Calculated properties

Task: estimate the GGA-PBEsol result for L12-ordered AgCu3 (fixed PdCu3 cell).
Answer: Voigt–Reuss–Hill shear modulus 60.13 GPa, Young's modulus (Voigt–Reuss–Hill average) 163.0 GPa, single-crystal elastic constant C11 229.0 GPa, single-crystal elastic constant C12 166.5 GPa, single-crystal elastic constant C44 93.01 GPa and ν_VRH 0.355

Q: What does PET-MAD-S 1.6 (machine-learned potential) give for Sn4S3Te in Cmmm?
A: The Voigt–Reuss–Hill shear modulus is 25.38 GPa, the Young's modulus (Voigt–Reuss–Hill average) is 64.89 GPa, the ν_VRH is 0.279, the longitudinal sound velocity vl (polycrystalline) is 3.898 km s⁻¹, the polycrystalline shear wave velocity is 2.160 km s⁻¹ and the Debye temperature derived from elastic moduli is 239.8 K.

Q: What does PET-OMat-S (machine-learned potential) give for trigonal Lu9Al3O2 (lutetium aluminum oxide) in No. 164?
A: The Voigt–Reuss–Hill shear modulus is 45.72 GPa, the Young's modulus (Voigt–Reuss–Hill average) is 113.6 GPa, the single-crystal elastic constant C11 is 138.7 GPa, the single-crystal elastic constant C12 is 43.70 GPa, the single-crystal elastic constant C13 is 39.27 GPa and the single-crystal elastic constant C33 is 141.1 GPa.

Task: estimate the PET-OMat-S (machine-learned potential) result for CaZrTeO6 in P312.
Answer: Voigt–Reuss–Hill shear modulus 43.44 GPa, Young's modulus (Voigt–Reuss–Hill average) 112.3 GPa, single-crystal elastic constant C11 212.9 GPa, single-crystal elastic constant C12 105.8 GPa, single-crystal elastic constant C13 45.62 GPa and single-crystal elastic constant C33 94.09 GPa